First-principles data

Task: estimate the hybrid DFT (HSE06) result for the point defect Zn_{Pd}[0] in tetragonal Ga₂ZnPdSr (I-4m2, no. 119) (25 atoms per supercell).
Answer: D(E) averaged from about 0.4 eV below to about 0.4 eV above E_F 0.380 states/eV per atom

Task: estimate the DFT (PBEsol) result for Bi substituting for Si in PtAl4Si (P4/mmm) (1 in 4).
Answer: D(E) averaged from about 0.4 eV below to about 0.4 eV above E_F 0.312 states/eV per atom

Q: What does hybrid DFT (HSE06) give for rhombohedral ZnRh₃Ca₂ (R-3m, no. 166)?
A: The D(E) averaged from about 0.4 eV below to about 0.4 eV above E_F is 0.427 states/eV per atom.

Task: estimate the hybrid DFT (HSE06) result for Zr3Ru4Ga (C2/m).
Answer: D(E) averaged from about 0.4 eV below to about 0.4 eV above E_F 0.327 states/eV per atom

Q: What does DFT (r2SCAN) give for the point defect Pd_{Ti} (6-fold site) in hexagonal TiO (P-62m, no. 189) (1/18 substitution)?
A: The D(E) averaged from about 0.4 eV below to about 0.4 eV above E_F is 0.274 states/eV per atom.

Task: estimate the AM05 result for the point defect In_{Al} (site 3 of 5) in tetragonal Al₃Ti (I4/mmm, no. 139) (8.33% In doping).
Answer: D(E) averaged from about 0.4 eV below to about 0.4 eV above E_F 0.399 states/eV per atom

Task: estimate the DFT (PBEsol) result for SrAu3Sn2 (P-1).
Answer: D(E) averaged from about 0.4 eV below to about 0.4 eV above E_F 0.343 states/eV per atom

Q: What does MGGAC give for Cd substituting for Ca in CaHf3N4 (P63/mmc) (1 in 6)?
A: The D(E) averaged from about 0.4 eV below to about 0.4 eV above E_F is 0.230 states/eV per atom.